Calculated properties

gaseous CuS⁻, singlet, anion of: copper monosulfide by ωB97X-D3(BJ) → Hirshfeld charge on the Cu atom -0.10 e, Hirshfeld charge on the S atom -0.90 e
gas-phase reaction Si(CH3)3(OC(CF3)(CHC(CF3)(O))) → Si(CH3)2(OC(CF3)(CHC(CF3)(O))) + CH3 by ωB97M(2)//PBE0-D3(BJ) → reaction enthalpy at 298 K 157.7 kJ/mol
single gas-phase pair of neutral C and Y atoms, lowest state identified, spin-unrestricted SCF by scalar-relativistic r2SCAN → expectation value of S² (0.4 Å apart) 0.90, expectation value of S² (0.45 Å apart) 0.75, expectation value of S² (0.5 Å apart) 0.75, expectation value of S² (0.6 Å apart) 0.75, expectation value of S² (0.7 Å apart) 0.75, expectation value of S² (0.8 Å apart) 0.75
Co native oxide surface model: wurtzite CoO(0001), 5.7 OH/nm², all bridging, reaction HfCl4 → HfCl3* + Cl*, 1.40 nm² surface unit cell, gas-phase pressure of 10 Pa by transition-state theory on r2SCAN+rVV10 (remark: this method missed its lab check on sticking probabilities; includes a rearrangement of the surface) → Arrhenius activation energy of the reaction from the adsorbed state (250 °C) 0.27 eV, log10 of the prefactor of the reaction from the adsorbed state in s⁻¹ (250 °C) 12.3, log10 of the rate constant of the reaction from the adsorbed state in s⁻¹ (250 °C) 9.7
bare α-Al2O3(0001), recoil ejection of O from the surface, outward normal impulse on the oxygen atom, bound to the surface via 3 aluminum neighbors and recessed 0.14 Å from the highest atom, recoil energy 14.14 eV, one trajectory in a 1.37 nm² cell at 0 K by r2SCAN molecular dynamics → magnetic moment within the O's atomic spheres (at 39.6 fs) 1.15 μB, magnetic moment within the O's atomic spheres (at 47.93 fs) 1.22 μB, magnetic moment within the O's atomic spheres (at 58.55 fs) 1.29 μB, magnetic moment within the O's atomic spheres (at 69.98 fs) 1.33 μB, magnetic moment within the O's atomic spheres (at 81.94 fs) 1.32 μB
Si dangling bond with mixed Ge/O/Si backbonding near the interface of a HfO2/SiO2 stack on Si0.75Ge0.25(001) pseudomorphic to Si, 0.6 Å into the Si0.75Ge0.25 from interface 1, the upper (001) face of Si0.75Ge0.25 against SiO2, total charge -1, reaction: Si-H + H in a bond of the channel → bare Si + H2 by HISS + transition-state theory with a kT/h prefactor (remark: one path at one site in one model; the bonds that change differ from those named; an end point may not be fully relaxed; more than one step, with one saddle converged; the same calculation in HSE06 missed its lab check) → log10 of the zero-point-corrected forward rate per second (at 125 °C) 10.9, log10 of the zero-point-corrected forward rate per second (at 400 °C) 11.9, log10 of the zero-point-corrected reverse rate per second (at 125 °C) -2.8, log10 of the zero-point-corrected reverse rate per second (at 400 °C) 3.9
zincblende BAs, C_As defect, atoms exchanged with reservoirs of the pure elements by rev-vdW-DF2 with HSE06 band edges (remark: not checked against measurements) → formation energy with Fermi level in mid gap 1.10 eV, most stable charge with Fermi level in mid gap -1 e
gaseous [Ga(OiPr)]2 by PBE0-D3(BJ) → dipole moment 0.00 D, HOMO energy -5.71 eV, calculated HOMO-LUMO gap 4.96 eV, zero-point energy 514.9 kJ/mol, standard entropy at 298 K 502 J/(mol K), harmonic wavenumber of the strongest infrared band 1161 cm-1